DFT results

glassy B$_{19}$Co$_{28}$Fe$_{41}$P$_{12}$ | r²SCAN (remark: a learned potential made the glass) | vibrational specific heat (harmonic, T = 500 K) 0.519 J/g·K | vibrational specific heat (harmonic, T = 600 K) 0.530 J/g·K
amorphous Ta51Ti49 oxide | r2SCAN+rVV10 (remark: a learned potential made the glass) | vibrational specific heat (harmonic, T = 500 K) 0.469 J/g·K | vibrational specific heat (harmonic, T = 600 K) 0.487 J/g·K
B$_{0.37}$N$_{0.32}$H$_{0.31}$ glass (density 2.405 g/cm³) | r2SCAN+rVV10 (remark: a learned potential made the glass; the glass is under strong stress) | vibrational specific heat (harmonic, T = 100 K) 0.151 J/g·K | vibrational specific heat (harmonic, T = 150 K) 0.332 J/g·K | vibrational specific heat (harmonic, T = 200 K) 0.536 J/g·K | vibrational specific heat (harmonic, T = 250 K) 0.747 J/g·K | vibrational specific heat (harmonic, T = 300 K) 0.952 J/g·K | vibrational specific heat (harmonic, T = 400 K) 1.31 J/g·K
Si$_{0.67}$Zr$_{0.24}$B$_{0.09}$O$_x$N$_y$ glass (N/(N+O) = 0.16) | r2SCAN+rVV10 (remark: a learned potential made the glass) | vibrational specific heat (harmonic, T = 500 K) 0.801 J/g·K | vibrational specific heat (harmonic, T = 600 K) 0.851 J/g·K
amorphous Fe69Ni16B15 | r²SCAN (remark: a learned potential made the glass) | vibrational specific heat (harmonic, T = 500 K) 0.477 J/g·K | vibrational specific heat (harmonic, T = 600 K) 0.484 J/g·K
Al$_{0.95}$Si$_{0.05}$O$_x$N$_y$ glass (N/(N+O) = 0.23) | r2SCAN+rVV10 (remark: a learned potential made the glass) | vibrational specific heat (harmonic, T = 500 K) 1.01 J/g·K | vibrational specific heat (harmonic, T = 600 K) 1.07 J/g·K
glassy Ca$_{16}$Ni$_{67}$P$_{12}$W$_5$ | r²SCAN (remark: a learned potential made the glass) | vibrational specific heat (harmonic, T = 500 K) 0.412 J/g·K | vibrational specific heat (harmonic, T = 600 K) 0.416 J/g·K
Ge$_{0.4}$Zr$_{0.4}$Hf$_{0.2}$O$_2$ glass | r2SCAN+rVV10 (remark: a learned potential made the glass) | vibrational specific heat (harmonic, T = 100 K) 0.168 J/g·K | vibrational specific heat (harmonic, T = 150 K) 0.255 J/g·K | vibrational specific heat (harmonic, T = 200 K) 0.323 J/g·K | vibrational specific heat (harmonic, T = 250 K) 0.374 J/g·K | vibrational specific heat (harmonic, T = 300 K) 0.413 J/g·K | vibrational specific heat (harmonic, T = 400 K) 0.464 J/g·K
Si$_{0.89}$Al$_{0.11}$O$_x$N$_y$ glass (N/(N+O) = 0.65) | r2SCAN+rVV10 (remark: a learned potential made the glass) | vibrational specific heat (harmonic, T = 100 K) 0.181 J/g·K | vibrational specific heat (harmonic, T = 150 K) 0.335 J/g·K | vibrational specific heat (harmonic, T = 200 K) 0.476 J/g·K | vibrational specific heat (harmonic, T = 250 K) 0.599 J/g·K | vibrational specific heat (harmonic, T = 300 K) 0.703 J/g·K | vibrational specific heat (harmonic, T = 400 K) 0.859 J/g·K
SnO$_2$-ZnO-In$_2$O$_3$-GeO$_2$ glass (40.6 mol% ZnO, 6.2 mol% GeO$_2$ and 4.2 mol% In$_2$O$_3$, balance SnO$_2$) | r2SCAN+rVV10 (remark: a learned potential made the glass) | vibrational specific heat (harmonic, T = 500 K) 0.481 J/g·K | vibrational specific heat (harmonic, T = 600 K) 0.496 J/g·K
In$_{13}$Se$_{87}$ glass | r2SCAN+rVV10 (remark: a learned potential made the glass) | vibrational specific heat (harmonic, T = 500 K) 0.294 J/g·K | vibrational specific heat (harmonic, T = 600 K) 0.295 J/g·K
amorphous Si oxynitride with 50% N | r2SCAN+rVV10 (remark: a learned potential made the glass) | vibrational specific heat (harmonic, T = 500 K) 0.962 J/g·K | vibrational specific heat (harmonic, T = 600 K) 1.03 J/g·K